Computed values

Pt3AgB (platinum silver boride) [C2/m, no. 12] was studied in r2SCAN, where its volume equals 14.5 Å³ per atom.
Within r2SCAN+rVV10 shifted to the HSE06 gap, Ag2Ge3Br8 [C2/m, no. 12] is found to have a refractive index at long wavelengths of 2.42, an electronic permittivity of 5.85, a refractive index at 589 nm of 2.60, a birefringence at long wavelengths of 0.039, a birefringence at 589 nm of 0.058 and a Abbe number of 9.6.
Within r2SCAN, FeTi3S6 [R-3] is found to have a mean Bader basin volume (Fe) of 10.2 Å³, a mean Bader basin volume (Ti) of 9.0 Å³ and a mean Bader basin volume (S) of 23.1 Å³.
intermetallic Li5Zn2Al2 [P-3m1, no. 164] was studied in r2SCAN, where its mean Bader basin volume (Li) equals 3.7 Å³, its mean Bader basin volume (Zn) equals 33.7 Å³ and its mean Bader basin volume (Al) equals 25.0 Å³.